Simulation summary

Calculations on GaCl3 adsorbed on a full inhibitor layer of aniline (bound by aniline + OH* → C6H6N* + H2O; 4.2 per nm²), less one molecule per cell, on a-HfO₂ with an OH site density of 6.7 sites/nm² (1.19 nm² surface unit cell, gas-phase pressure of 10 Pa) with transition-state theory on HSE06-D3(BJ)//r2SCAN+rVV10 (remark: not checked against measurements; one patch of a glass that a learned potential made; with estimated vibrations) yield a log10 of the equilibrium fractional coverage by the intact molecule at 250 °C, ignoring reactions of -1.9.